First-principles data

According to DFT-PBEsol, Cr4WMo (Pmma) has a formation energy of 0.08 eV/atom.

At the BEEF-vdW level, CdZn4Mg6Si (Cmmm) (remark: doubtful: it includes the strain energy of another functional's geometry) shows a formation energy of -0.02 eV/atom.

At the PET-MAD-S 1.6 (machine-learned potential) level, AlCuBr4 (I-4) shows a formation energy of -1.12 eV/atom.

At the hybrid DFT (HSE06) level, Hg2Cd2Te3S (P1) shows a formation energy of -0.42 eV/atom.

At the DFT (LDA) level, Rh3MnO8 (R-3m) (remark: doubtful: it includes the strain energy of another functional's geometry) shows a formation energy of -1.12 eV/atom.

According to PET-MAD-S 1.6 (machine-learned potential), BaPbAg2Te2F2 (P4mm) has a formation energy of -1.67 eV/atom.

In experiments on KHSe (R-3m), the formation enthalpy is -150 kJ/mol. At the DFT-PBEsol level, KHSe (Cc) shows a formation energy of -0.64 eV/atom.

At the DFT-PBEsol level, MgZn3Po4 (P-43m) shows a formation energy of -0.24 eV/atom.